DFT results

crystal, space group, functional, hole polaron effective mass [mₑ]
Al2ZnTe3Se, "P1, No. 1", r2SCAN+rVV10 and r2SCAN, 0.63
ZnCaSrAsP, "Cmc2_1, No. 36", r²SCAN, 0.57
M-type holmium orthotantalate, -, r²SCAN, 7.3
ScCuS2, "C2/m, No. 12", r²SCAN, 0.91
LaBN2, P-1, r²SCAN, 2.6
AgInTe2, Pna21, r2SCAN+rVV10 and r2SCAN, 0.41
dialuminum trisulfide, "R-3c, No. 167", r²SCAN, 1.1
Cd4OS3, "Pmn2_1, No. 31", r²SCAN, 1.4
Mg2Te3O8, C2/c, r²SCAN, 5.8
gamma-lithium metaborate, -, r²SCAN, 4.6
Ge2ON2, Cmc21, r²SCAN, 4.6
BiYSe3, "R3m, No. 160", r2SCAN+rVV10 and r2SCAN, 1.5